{"compound": "AlAsGaSb", "space_group": "No. 160", "system": "(11-20) slab, thickness t = 6.3 Å", "method": "PBEsol", "ionization energy [eV]": 4.84}
{"compound": "AlN", "system": "(10-10) slab, thickness t = 10.8 Å", "lab value": "AlN (P63mc): ionisation energy = 9.5 eV (air-exposed epitaxial film, unchanged after sputter and anneal, synchrotron ARUPS)", "method": "PBEsol+D3(BJ)", "ionization energy [eV]": 5.69}
{"compound": "AgSeTl", "space_group": "No. 62", "system": "(010) slab, thickness t = 6.9 Å", "method": "PBE0@PBE", "ionization energy [eV]": 5.76}
{"compound": "Al5As3P2", "space_group": "No. 119", "system": "(100) slab, thickness t = 5.9 Å", "method": "r2SCAN+rVV10", "ionization energy [eV]": 5.66}